amorphous InGaZnO4 of low density (4.75 g/cm³), O atom (bonded to 2 In and 1 Ga; to 2 In and 2 Ga without the defect; 2.81 Å from the defect) at an O vacancy (charge +2; the missing O was bonded to 1 In, 1 Ga and 1 Zn; nearest metals In at 2.4 Å, Zn at 2.5 Å, Ga at 3.0 Å, Ga at 3.4 Å and Zn at 3.8 Å) / HSE06 on r2SCAN geometries (remark: such values missed their lab check; a learned potential made the glass; includes a lasting rearrangement of the glass) / C_Q(¹⁷O) 4.48 MHz